Mn2O7Ta2 (space group #12), vanadium at the Ta position, on 1 of 6 sublattice sites by DFT (r2SCAN) (remark: not the ground state) -> ΔE_sub 1.35 eV
ZnSn3Te4 (space group P4/mmm) by v2-sregTM -> density of electronic states g(E) within roughly 0.4 eV on either side of the Fermi level 0.219 states/eV per atom
CoNiSi2(001) (space group #4), 13.3 Å slab by DFT (r2SCAN) -> mean NN distance 2.296 angstrom, separation of the film's two opposite outermost atomic planes 11.83 angstrom, minimum interatomic distance 2.260 angstrom
Cd2SeTe5Zn4 (space group #156), neutral Te_i, pure-element reservoirs, 36-atom supercell by DFT (r2SCAN) (remark: doubtful: it includes the strain energy of another functional's geometry) -> formation energy E_f 2.28 eV